First-principles data

| formula | symmetry | system | functional | remark | electron effective mass [m_0] |
|---|---|---|---|---|---|
| SnGeS₂Se₂ | P2₁/m, no. 11 | two-dimensional structure, 1-layer slab | rev-vdW-DF2 | doubtful | 0.35 |
| Al₂PBi | I-42d, no. 122 | - | rSCAN | doubtful | 0.32 |
| double perovskite La₂ZnPtO₆ | - | - | rMS-RPBEl | doubtful | 1.13 |
| Li₂TeCl₆ | P-31m, no. 162 | two-dimensional structure, 2L | PBEsol+D3(BJ) | - | 1.22 |
| CsRbY₂Se₄ | P-6m2, no. 187 | - | mBEEF | - | 0.57 |
| Ca3V2O8 | C2/m | - | HSE | - | 1.82 |
| In₃GaTeSe₃ | Pm, no. 6 | two-dimensional structure, 2L | MVS | - | 0.49 |
| CrPO₅ | P4/n, no. 85 | - | PBEsol+U+SOC | - | 2.23 |
| HfP2O6F2 | P-3m1 | - | SCAN+rVV10 | - | 0.92 |
| La2GeI2 | R-3m | - | r2SCAN+D3(BJ)-ATM | - | 0.47 |
| Li3Hg2In3Se3S5 | P1 | - | HISS | - | 0.22 |
| K2HfH4F2 | Amm2 | - | rSCAN | - | 1.76 |
| Pb₄Cd₂S₃Se₃ | C2/m, no. 12 | - | GGA-PBEsol | doubtful: the gap is so narrow that the bands may be inverted | 0.17 |
| alpha-tin selenide | - | two-dimensional structure, 2L | rev-vdW-DF2 | - | 0.13 |
| SbAsN₂O₂ | P1, no. 1 | - | DFT-LDA | doubtful: it relaxed to a cell whose proportions differ from the given one's by over 8% | 0.46 |
| half-Heusler HfPtPb | - | - | GGA-PBEsol | - | 0.71 |